Simulation summary

ZrGeSb in P4/nmm, tetragonal was studied in r2SCAN+rVV10, where its work of adhesion to Mg(0001) (r2SCAN+rVV10) equals 1.81 J/m², its excess energy per unit area of the interface with magnesium (0001) at the r²SCAN+rVV10 level equals -0.02 J/m² and its W_ad/W_coh with Mg(0001) (r²SCAN+rVV10) equals 1.276. vanadium carbide (V5C2) in C2/c, monoclinic was studied in r2SCAN+rVV10, where its work of adhesion to Mg(0001) (r2SCAN+rVV10) equals 2.72 J/m² and its W_ad/W_coh with Mg(0001) (r²SCAN+rVV10) equals 1.921. Within r2SCAN+rVV10, dysprosium iron germanide (Dy3FeGe3) in C2/m, monoclinic is found to have a work of adhesion to Mg(0001) (r2SCAN+rVV10) of 1.28 J/m², an excess energy per unit area of the interface with magnesium (0001) at the r²SCAN+rVV10 level of 0.63 J/m² and a W_ad/W_coh with Mg(0001) (r²SCAN+rVV10) of 0.902. cubic SrTiO3 in Pm-3m (partner: Mg(0001), face: (1 0 0)) was studied in r2SCAN+rVV10, where its work of adhesion to Mg(0001) (r2SCAN+rVV10) equals 1.18 J/m² and its W_ad/W_coh with Mg(0001) (r²SCAN+rVV10) equals 0.833.